First-principles data

Formula; Space group; System; Theory; S (300 K, doping 1e+21 cm⁻³) [μV K⁻¹]
CsS2Sm; P6_3/mmc; conduction-band electrons; r2SCAN with spin–orbit coupling; -39